Calculated properties

Crystal & Space group & Method & Remark & Mean density of states in a window of roughly ±0.2 eV centred on EF [states/eV per atom] & Spin polarization near the Fermi level [%] \\
\hline
GdScTe2 & R-3m & PBE & doubtful & 1.010 & -44.23 \\